First-principles data

r2SCAN meta-GGA gives a Ga atom (bonded to 4 O; 3.42 Å from the defect) at an O vacancy holding two H (charge 0; as two H on metals; the missing O was bonded to 2 In, 1 Ga and 1 Zn; nearest metals In at 2.1 Å, Zn at 2.2 Å, Ga at 2.3 Å, In at 2.6 Å and Zn at 3.0 Å) in amorphous InGaZnO4 (remark: such values missed their lab check; a learned potential made the glass) a ⁷¹Ga quadrupolar coupling constant C_Q of 26.1 MHz and an EFG asymmetry parameter η of 0.87.